Computed values

| compound | symmetry | case | theory | remark | result |
|---|---|---|---|---|---|
| monoclinic As2Se3 | P21/c | In on As's site, on the 4e site with 3 Se neighbours at a mean 2.42 Å, in the growth that favours it most, with chemical potentials relative to the elements of -1.33 eV for In and 0 eV for As | r2SCAN+rVV10 with HSE06 band edges | a lower state may be missing; not checked against measurements | formation energy at the VBM for charge state -1 2.50 eV; formation energy at the VBM for charge state -2 4.30 eV |
| ScAl7N8 | Cm | W on Sc's site, an ordered alloy, with the pure elements as reservoirs | hybrid DFT (HSE06) | a hybrid suits this metal reservoir poorly; not checked against measurements | formation energy at the VBM for charge state -1 11.31 eV; formation energy at the VBM for charge state -2 16.31 eV |
| HfZrO4 (HZO) | P-1 | indium-for-zirconium substitution, alloy with ordered site occupancies, growth conditions best suited to forming the defect, μ_In − μ_In(elemental) = -2.98 eV, μ_Zr − μ_Zr(elemental) = -9.04 eV | r2SCAN with HSE06 band edges | not checked against measurements | formation energy at the VBM for charge state +1 1.43 eV; formation energy at the VBM for charge state -1 2.93 eV; formation energy with the Fermi level at midgap 0.24 eV |
| 4H-silicon carbide | P63mc | manganese in an interstitial position, under the most favourable growth conditions for the dopant, Δμ_Mn = -0.39 eV relative to the elemental phase | r2SCAN with HSE06 band edges | a lower state may be missing; not checked against measurements | formation energy at the VBM for charge state +2 2.83 eV; formation energy at the VBM for charge state +1 3.82 eV; formation energy at the VBM for charge state 0 6.30 eV; formation energy at the VBM for charge state -1 8.90 eV; formation energy at the VBM for charge state -2 12.08 eV; formation energy at the VBM for charge state -3 15.64 eV |